According to r2SCAN, orthorhombic AuCuK2S4 (No. 38) has a volume of 30.5 A^3/atom.